Task: estimate the rev-vdW-DF2 result for SiH3CH3 adsorbed on the Si-terminated Mo3Si(110) surface pre-covered by 11.1 C nm⁻² (A = 1.35 nm²) (remark: the layer has a lower arrangement that the search missed; may include a further rebuilding of the surface; a rough estimate, and no saddle).
Answer: energy barrier for the molecule to penetrate the adlayer, relative to the gas phase 0.24 eV